Computed values

1. Y2Ni4Al3 (Cmce): r2SCAN formation energy from the elements -0.56 eV per atom
2. Cr2NbO6 (P4_2/mnm): r2SCAN formation energy from the elements -2.52 eV per atom
3. Bi6TaO12 (R-3): r2SCAN formation energy from the elements -1.58 eV per atom
4. AsPO5 (C2/c): r2SCAN+rVV10 formation energy from the elements -1.79 eV per atom
5. As2S7 (Imm2): r2SCAN+rVV10 formation energy from the elements -0.04 eV per atom
6. BiAlI4Br2 (P-1): r2SCAN+rVV10 formation energy from the elements -0.78 eV per atom
7. GdBi6InGe4Te15 (P3): r2SCAN+rVV10 formation energy from the elements -0.31 eV per atom
8. SrCaS2 (R-3m): r2SCAN+rVV10 formation energy from the elements -2.48 eV per atom
9. HfTe3 (P2_1/m): vdW-DF-cx formation energy from the elements -0.64 eV per atom
10. SrFe7Sc15InS32 (Cm): HSE06 formation energy from the elements -1.75 eV per atom
11. Ba9As2Se6 (C2/m): r2SCAN formation energy from the elements -2.06 eV per atom
12. Ba4SbI5 (C2/m): HSEsol formation energy from the elements -1.84 eV per atom